Calculated properties

r2SCAN gives an O atom (bonded to 1 In, 2 Ga and 1 Zn at 1.89 to 2.35 Å) in a-InGaZnO4 at a low density of 5.24 g/cm³ (non-defective cell, melt-quench realization 5) (remark: such values missed their lab check; a learned potential made the glass) a nuclear quadrupole coupling constant C_Q of ¹⁷O of -2.64 MHz and a quadrupolar asymmetry parameter η_Q of 0.87.